With r2SCAN + one-dimensional multiphonon theory with HSE06 coupling, we obtain for Zr_{Mg} in B1 magnesium oxide (spin state with total moment 0 μB for defect charge +2 and 1 μB for defect charge +1) (remark: the carrier changes its orbital on the way; from an extrapolated curve; other routes probably dominate; such values missed their lab check badly, and real capture can be far faster) an electron trapping cross-section at room temperature, direct multiphonon mechanism, trap charge +2 before capture of 1.2e-17 cm².
Calculations on Ti_{Ga} in zinc blende gallium phosphide (space group F-43m, #216) (spin state with total moment 0 μB for defect charge +1 and 1 μB for defect charge 0) with HSE06 + one-dimensional multiphonon theory (remark: other routes probably dominate; depends on where the coupling is taken; such values missed their lab check badly, and real capture can be far faster) yield a direct non-radiative multiphonon capture cross-section for holes at room temperature, defect initially in charge state 0 of 1.3e-21 cm², a direct non-radiative multiphonon capture cross-section for holes at 150 K, defect initially in charge state 0 of 2.5e-22 cm², a direct non-radiative multiphonon capture cross-section for holes at 450 K, defect initially in charge state 0 of 4.6e-21 cm², a Cp (300 K, direct multiphonon capture, defect charge q = 0 before capture) of 1.8e-14 cm³/s and an activation energy of the hole capture cross section near 300 K for charge state 0 of 0.08 eV.
With HISS + one-dimensional multiphonon theory with HSE06 coupling, we obtain for N_{O} in tetragonal rutile tin dioxide (spin state with total moment 2 μB for defect charge +3 and 1 μB for defect charge +2) (remark: it has rearranged away from the named sites; one charge is never the lowest (negative U); the repulsion is overstated; such values missed their lab check badly, and real capture can be far faster) a direct non-radiative multiphonon capture cross-section for holes at room temperature, defect initially in charge state +2 of 4.8e-21 cm².
With DD-r2SCAN + one-dimensional multiphonon theory with HSE06 coupling, we obtain for Al on Si's site next to Si on C's site in 4H-SiC (space group P63mc) (on the quasi-cubic site of C and the quasi-cubic site of Si, net spin 0 μB at charge +1 and 1 μB at charge 0) (remark: such values missed their lab check badly, and real capture can be far faster) a direct non-radiative multiphonon capture cross-section for holes at room temperature, defect initially in charge state 0 of 1.2e-17 cm².
Calculations on the P_{Si}–H_{i} center in low quartz (silica) (spin magnetic moments of 1 and 0 μB in charge states +1 and 0, respectively, metastable in charge state +1) with DD-r2SCAN + one-dimensional multiphonon theory with HSE06 coupling (remark: one charge is never the lowest (negative U); one vibration describes it poorly; from an extrapolated curve; such values missed their lab check badly, and real capture can be far faster) yield a direct non-radiative multiphonon capture cross-section for holes at room temperature, defect initially in charge state 0 of 1.2e-17 cm².
Calculations on P on Si's site in Si2N2O (space group Cmc21) (net spin 1 μB at charge 0 and 0 μB at charge -1) with HSE06 + one-dimensional multiphonon theory (remark: one charge is never the lowest (negative U); it has rearranged away from the named sites; one vibration describes it poorly; such values missed their lab check badly, and real capture can be far faster) yield an electron trapping cross-section at room temperature, direct multiphonon mechanism, trap charge 0 before capture of 7.2e-15 cm², an electron trapping cross-section at 150 K, direct multiphonon mechanism, trap charge 0 before capture of 1.1e-14 cm², an electron trapping cross-section at 450 K, direct multiphonon mechanism, trap charge 0 before capture of 5.8e-15 cm², a direct multiphonon rate coefficient for electron capture at room temperature into the defect with initial charge q = 0 of 1.3e-07 cm³/s and an Ea of the electron capture cross section around 300 K, defect initially in charge state 0 of -0.01 eV.
With r2SCAN + one-dimensional multiphonon theory with HSE06 coupling, we obtain for the Mg_{Al}–H_{i} center in wurtzite aluminum nitride (spin state with total moment 1 μB for defect charge -1 and 0 μB for defect charge -2) (remark: one charge is never the lowest (negative U); the pair isn't bound at some charges; such values missed their lab check badly, and real capture can be far faster) an electron trapping cross-section at room temperature, direct multiphonon mechanism, trap charge -1 before capture of 2.6e-18 cm².
Calculations on the Ga_{Hf}–v_{O} center in HZO (space group Pc, #7) (at an O site coordinated by 2 Hf and 1 Zr (mean distance 2.11 Å), magnetic moment 1 μB in charge state 0 and 0 μB in charge state -1) with HISS + one-dimensional multiphonon theory with HSE06 coupling (remark: one charge is never the lowest (negative U); one vibration describes it poorly; such values missed their lab check badly, and real capture can be far faster) yield an electron trapping cross-section at room temperature, direct multiphonon mechanism, trap charge 0 before capture of 1.2e-17 cm².
With r2SCAN + one-dimensional multiphonon theory with HSE06 coupling, we obtain for Zn_{In} in bixbyite indium oxide (In site, CN = 6 (O), d_avg = 2.19 Å, M = 1 μB (q = 0), 0 μB (q = -1), metastable at q = 0) (remark: the same atoms are lower as another defect; other routes probably dominate; such values missed their lab check badly, and real capture can be far faster) an electron trapping cross-section at room temperature, direct multiphonon mechanism, trap charge 0 before capture of 1.9e-21 cm².
Calculations on the Ca_{Ga}–P_{N} center in wurtzite gallium nitride (space group P6_3mc, #186) (spin magnetic moments of 0 and 1 μB in charge states +1 and 0, respectively, metastable in charge state +1) with DD-r2SCAN + one-dimensional multiphonon theory with HSE06 coupling (remark: it has rearranged away from the named sites; one vibration describes it poorly; from an extrapolated curve; other routes probably dominate; such values missed their lab check badly, and real capture can be far faster) yield a direct non-radiative multiphonon capture cross-section for holes at room temperature, defect initially in charge state 0 of 5.8e-19 cm².
Calculations on a vacancy of O in cubic Sc2O3 (space group Ia-3) (net spin 0 μB at charge +2 and 1 μB at charge +1) with HSE06 + one-dimensional multiphonon theory (remark: from an extrapolated curve; other routes probably dominate; depends on where the coupling is taken; such values missed their lab check badly, and real capture can be far faster) yield an electron trapping cross-section at room temperature, direct multiphonon mechanism, trap charge +2 before capture of 4.7e-17 cm², an electron trapping cross-section at 150 K, direct multiphonon mechanism, trap charge +2 before capture of 3.1e-17 cm², an electron trapping cross-section at 450 K, direct multiphonon mechanism, trap charge +2 before capture of 1e-16 cm², a direct multiphonon rate coefficient for electron capture at room temperature into the defect with initial charge q = +2 of 5.3e-10 cm³/s and an Ea of the electron capture cross section around 300 K, defect initially in charge state +2 of 0.04 eV.
Calculations on the Hf_{Ga}–v_{Ga} center in monoclinic gallium oxide (Ga sites with 4 O ligands, mean bond length 1.84 Å, and 4 O ligands, mean bond length 1.84 Å, net spin moment 2 μB when the charge is +2 and 1 μB when it is +1) with HSE06 + one-dimensional multiphonon theory (remark: one charge is never the lowest (negative U); the pair isn't bound at some charges; the carrier changes its orbital on the way; one vibration describes it poorly; the host also self-traps holes; from an extrapolated curve; other routes probably dominate; the repulsion is overstated; such values missed their lab check badly, and real capture can be far faster) yield a direct non-radiative multiphonon capture cross-section for holes at room temperature, defect initially in charge state +1 of 3.6e-21 cm², a direct non-radiative multiphonon capture cross-section for holes at 150 K, defect initially in charge state +1 of 1e-22 cm², a direct non-radiative multiphonon capture cross-section for holes at 450 K, defect initially in charge state +1 of 1.9e-20 cm², a Cp (300 K, direct multiphonon capture, defect charge q = +1 before capture) of 2.2e-14 cm³/s and an activation energy of the hole capture cross section near 300 K for charge state +1 of 0.12 eV.